| Compound | Space group | System | Functional | Remark | Result |
|---|---|---|---|---|---|
| Au5Ag6Cu | Immm | (001) surface, 12.0 Å film | hybrid DFT (HSE06) | - | density of electronic states g(E) within roughly 0.2 eV on either side of the Fermi level 0.250 states/eV per atom |
| Ti₂CrRh | P4/mmm | (110)-oriented surface, slab thickness = 4.2 Å | r2SCAN+rVV10 | - | density of electronic states g(E) within roughly 0.2 eV on either side of the Fermi level 1.377 states/eV per atom |
| BaMg₂Zn₂Ge₂ | R3̄m | (112̄0)-oriented surface, slab thickness = 6.7 Å | vdW-DF-cx | - | density of electronic states g(E) within roughly 0.2 eV on either side of the Fermi level 0.194 states/eV per atom |
| Fe₂Ir₅Ni₂ | C2/m | (110)-oriented surface, slab thickness = 10.6 Å | HISS | not the ground state | density of electronic states g(E) within roughly 0.2 eV on either side of the Fermi level 0.356 states/eV per atom; DOS spin polarization near EF -21.87 %; maximum site-projected spin moment 3.556 Bohr magnetons |
| Cu₂InSeS₂ | Cc | (010)-oriented surface, slab thickness = 5.8 Å | hybrid DFT (HSE06) | - | density of electronic states g(E) within roughly 0.2 eV on either side of the Fermi level 0.441 states/eV per atom |
| Mg₂Ga | P6̄2m | (101̄0)-oriented surface, slab thickness = 4.7 Å | PBEsol+D3(BJ) | - | density of electronic states g(E) within roughly 0.2 eV on either side of the Fermi level 0.542 states/eV per atom |
| NbW4Mo2 | Fmm2 | (010) surface, 8.9 Å film | DFT-PBEsol | - | density of electronic states g(E) within roughly 0.2 eV on either side of the Fermi level 0.769 states/eV per atom |
| Tm | - | (001) film, approximately 8 Å thick, with La on the outermost Tm sites | LDA (VWN) | doubtful | density of electronic states g(E) within roughly 0.2 eV on either side of the Fermi level 5.573 states/eV per atom; DOS spin polarization near EF -55.24 % |